Calculated properties

carbon, free-standing 2D crystal, 2L, θ = 0°, C-over-hollow registry
functional: rev-vdW-DF2
a-axis lattice constant: 2.465 Å
average distance from each atom to its closest neighbor: 1.423 Å
vertical height h between the lowest and highest atoms: 3.358 Å
centre-to-centre interlayer spacing: 3.358 Å

ordered NbAs0.5P0.5 [Imm2]
functional: DFT-PBE
a-axis lattice constant: 3.384 Å
cell length b: 3.432 Å
lattice parameter c: 11.59 Å
density: 7.197 g/cm3
average distance from each atom to its closest neighbor: 2.565 Å
mean interatomic distance between niobium and its 6 nearest neighbouring atoms: 2.590 Å

ScSbSeTe2, free-standing 2D crystal, double layer, interlayer rotation 180°, Se at the Sc top site
functional: PBE+D3(BJ)
a-axis lattice constant: 4.088 Å
average distance from each atom to its closest neighbor: 2.847 Å
vertical height h between the lowest and highest atoms: 16.94 Å
centre-to-centre interlayer spacing: 9.947 Å

intermetallic Ta3Ti [Cmmm]
functional: DFT-PBE
a-axis lattice constant: 3.318 Å
cell length b: 4.653 Å
lattice parameter c: 9.338 Å
density: 13.61 g/cm3
average distance from each atom to its closest neighbor: 2.851 Å
mean interatomic distance between tantalum and its 8 nearest neighbouring atoms: 2.863 Å